Computed values

[r2SCAN ΔSCF on r2SCAN+rVV10 geometries] bare monoclinic-phase HfO₂ (001) substrate, surface O atom (bonded to 2 Hf, and to Si of the adsorbate; 0.1 Å above the adsorbate-free surface's top heavy atom) beside reacted SiF4 (split into F3Si (on Hf and O) and F (on Hf)), adsorbate coverage of 0.95 per nm² (remark: its lab check passed, but had no case like this; the surface is metastable, as it has a lower form; other products may be lower): O 1s core-level binding energy (CLBE, from the surface's pre-adsorption vacuum level, aligned to one measured peak) = 538.06 eV, O 1s binding energy shift relative to the substrate peak = 2.01 eV, O 1s initial-state shift vs. the substrate line = 1.03 eV, relaxation contribution to the O 1s chemical shift with respect to the substrate peak = 0.98 eV
[RPBE ΔSCF on r2SCAN+rVV10 geometries] bare Ir(111), O atom (in C3NiO3; bonded to C; O-C 1.16 Å; one of 2 alike) of the adsorbed product of the step Ni(CO)4 → Ni(CO)3* + CO*, coverage 0.98 per nm² (remark: its lab check passed, but had no case like this; the product may have lower forms): O 1s core-level binding energy (CLBE, Fermi-level reference, aligned to one measured peak) = 531.29 eV